| Compound | Case | Theory | Remark | Ta 4f7/2 XPS peak position on a Fermi-referenced binding-energy scale calibrated with one measured line [eV] |
|---|---|---|---|---|
| clean (100) facet of the cubic polymorph of TaN (distorted structure) | surface Ta atom (bonded to H and 5 N; 0.5 Å below the adsorbate-free surface's top heavy atom) beside reacted H2S (split into SH (on Ta) and H (on Ta)), coverage = 0.65/nm2 | r2SCAN ΔSCF on r2SCAN+rVV10 geometries | its lab check passed, but had no case like this; the thin slab distorts; the surface is metastable, as it has a lower form; the slab is probably too thin, so it may be 0.4 eV off; its calibration, in a metal, may not carry over; other products may be lower | 23.87 |